Calculated properties

When the band of the Si-N stretch of NH2 bonded to Hf and Si (2 modes per cell) at the reacting site after the step N-HfCl(NH2)2* + NH3 → N-Hf(NH2)3* + HCl (earlier: HfCl4 binds at N-H and loses Cl as HCl, then NH3 replaces the grafted group's Cl with NH2, releasing HCl (twice)) on (0001)-oriented β-Si$_3$N$_4$ with 6.0 NH$_2$ and 6.0 NH surface species per nm² (cell area 1.5 nm²) is calculated with r2SCAN+rVV10 (remark: such values missed their lab check in r2SCAN+rVV10; the product may have lower forms; less sure, as it couples to atoms that were held), the intensity-weighted band center in the harmonic approximation is 790 1/cm and the harmonic wavenumber with deuterium substituted for hydrogen is 742 1/cm.
When the band of the torsion of OH bonded to Si (mixed with the bend of OH bonded to Hf; one mode per cell) at the reacting site after the step O-Hf(C5H5)(OH)2* + H2O → O-Hf(OH)3* + CpH (earlier: HfCp(NMe2)3 binds at O-H and loses NMe2 as HNMe2, then H2O replaces the grafted group's NMe2 with OH, releasing HNMe2 (twice)) on SiO$_2$(101) (α-cristobalite, 4.9 single silanols/nm²) (cell area 1.6 nm²) is calculated with r2SCAN+rVV10 (remark: such values missed their lab check in r2SCAN+rVV10; the product may have lower forms), the harmonic frequency ω is 923 1/cm and the harmonic wavenumber with deuterium substituted for hydrogen is 676 1/cm.